Pd2Pt6Sn (space group P42/mnm, #136) was studied in HSE06, where its theoretical band gap equals 0.0 eV.
Within r²SCAN, KRu(SO4)2 (space group C2/m) is found to have a theoretical band gap of 0.8 eV.
Within HSE06, MgMnSb2S4Br2 (space group C2/m, #12) is found to have a theoretical band gap of 2.3 eV.
Na2MgCrH6 (space group P4/mmm, #123) was studied in HSE06, where its theoretical band gap equals 0.0 eV.
Within HSE06, SrCa2Ag2Ge2 (space group R-3m, #166) is found to have a theoretical band gap of 0.0 eV.
TaRhIrAl (space group I-4m2, #119) was studied in r²SCAN, where its theoretical band gap equals 0.0 eV.
Sr2CaBi2Cu2O8 (space group I4/mmm) was studied in HSE06, where its theoretical band gap equals 0.0 eV.
CdIn6Cl8 (space group R-3) was studied in HSE06, where its theoretical band gap equals 3.2 eV.
Ra5CmO6 (space group C2/m, #12) was studied in HSE06, where its theoretical band gap equals 0.0 eV.
Within HSE06, NH4B3H8 (space group Cmcm, #63) is found to have a theoretical band gap of 6.8 eV.
Within HSE06, Gd2HgO4 (space group C2/m, #12) is found to have a theoretical band gap of 3.7 eV.
Within HSE06, Ba2Ag2SbAs (space group P-6m2, #187) is found to have a theoretical band gap of 0.5 eV.
Within HSE06, Pt2SnSe3 (space group P-3m1, #164) is found to have a theoretical band gap of 0.0 eV.
Within r²SCAN+rVV10, CuPO4 (space group Cc) is found to have a theoretical band gap of 0.8 eV.
Sb4Te2S (space group R-3m, #166) was studied in HSE06, where its theoretical band gap equals 0.0 eV.
Within HSE06, Mn2Si4O11 (space group P-1, #2) is found to have a theoretical band gap of 3.8 eV.
Within HSE06, TlZnAlF6 (space group Imma, #74) is found to have a theoretical band gap of 6.7 eV.
Within GW (G0W0@r²SCAN), Tl3ScF6 (space group Fm-3m, #225) is found to have a theoretical band gap of 5.5 eV.
KTl2VCl6 (space group R-3) was studied in HSE06, where its theoretical band gap equals 2.8 eV.
Within r²SCAN+U+rVV10, KVCl4 (space group I-4, #82) is found to have a theoretical band gap of 2.2 eV.
Cu3(PO4)2·H2O (space group C2/c, #15) was studied in r²SCAN, where its theoretical band gap equals 1.2 eV.
Within HSE06, Cs2SiTeSeS (space group C2/m, #12) is found to have a theoretical band gap of 3.0 eV.
Pd5Pt4 (space group I4/mmm) was studied in r²SCAN, where its theoretical band gap equals 0.0 eV.
ZnScAlS4 (space group Imma, #74) was studied in HSE06, where its theoretical band gap equals 2.1 eV.